First-principles data

Sn on Ga's site with added H near the interface of amorphous Al2O3 on amorphous InGaZnO4, 2.5 Å into the amorphous InGaZnO4 from interface 1 / HSE06 (remark: one site in one model; includes a wider rearrangement of the stack; not checked against measurements) / binding energy (positive if bound) relative to interstitial H 4.7 Å into the amorphous InGaZnO4 (Fermi level at the VBM of amorphous InGaZnO4) -0.23 eV / binding energy (positive if bound) relative to interstitial H 4.7 Å into the amorphous InGaZnO4 (Fermi level at mid-gap of amorphous InGaZnO4) -0.23 eV / binding energy (positive if bound) relative to interstitial H 4.7 Å into the amorphous InGaZnO4 (Fermi level at the CBM of amorphous InGaZnO4) -0.23 eV